SiH2I(ads) on (Co,Si)-terminated CoSi(100) with preadsorbed Co (20.5 nm⁻²), lateral cell area: 1.17 nm² by rev-vdW-DF2 (remark: this method missed its lab check on clean surfaces; an adsorbed state may be short-lived) => formation energy (against SiH4(g), HI(g) and H2(g)) -3.19 eV, change in adsorption energy from the clean surface (positive if weaker) -0.46 eV